crystal, symmetry, theory, remark, formation energy from the elements [eV per atom], measured
monoclinic intermetallic RhAgCu4, Cm, LDA, doubtful: it includes the strain energy of another functional's geometry, 0.16, -
hexagonal ZrCrN2 (zirconium chromium nitride), P-6m2, PBEsol, -, -0.92, -
orthorhombic Pb2TiNbO6 (lead titanium niobium oxide), Amm2, MACE-MPA-0 (machine-learned potential), doubtful: it relaxed to a cell whose proportions differ from the given one's by over 8%, -2.28, -
WMoTe4, P-6m2, rev-vdW-DF2, -, -0.15, -
orthorhombic AgAlTe2 (silver aluminum telluride), Amm2, PBE+D3, -, -0.13, -
monoclinic MgAlSe2I, P2/m, PET-MAD-S 1.6 (machine-learned potential), -, -0.88, -
monoclinic SnO2 (tin dioxide), C2/c, revPBE+D3(BJ), doubtful: it includes the strain energy of another functional's geometry, -1.29, "SnO2 (P42/mnm): formation enthalpy = -138.7 kcal/mol (298 K, CO/CO2 equilibrium)"
monoclinic Al6As5Sb, Cm, PBEsol, -, -0.36, -
rhombohedral InGaAsSb, R3m, PBE, -, -0.21, -
trigonal Ga2NBr, P3m1, r²SCAN, doubtful: it includes the strain energy of another functional's geometry, -0.23, -
orthorhombic TaW2CN2, Amm2, LDA, -, -0.87, -
tetragonal Ti4CN2, I4/mmm, vdW-DF-cx, doubtful: it includes the strain energy of another functional's geometry, -1.62, -
orthorhombic intermetallic AlIn, Imma, PBE, -, 0.19, -
PbZn3Se2Te2, Cm, MACE-MPA-0 (machine-learned potential), -, -0.46, -
tetragonal SnGe2Se3, P4/mmm, r²SCAN, -, -0.20, -
NbCu5, P6322, PBEsol, doubtful: it includes the strain energy of another functional's geometry, 0.16, -
orthorhombic Ga2B3P5, Imm2, RPBE, doubtful: it includes the strain energy of another functional's geometry, -0.18, -
orthorhombic PbGeO4, Cmmm, PBEsol, -, -1.25, -
Sc3BBi, Pm-3m, MACE-MPA-0 (machine-learned potential), -, -0.54, -
LaNiZnSi, Cmmm, PW91, doubtful: it includes the strain energy of another functional's geometry, -0.59, -
hexagonal intermetallic Cr3Mn3Ir2, P-6m2, LDA, -, -0.09, -
orthorhombic intermetallic TiNiAl, Amm2, SevenNet-l3i5 (machine-learned potential), -, -0.51, -
SrCuTiO4, I4mm, PBE, -, -2.04, -
half-Heusler ZrCoSb, -, PBEsol, -, -0.82, -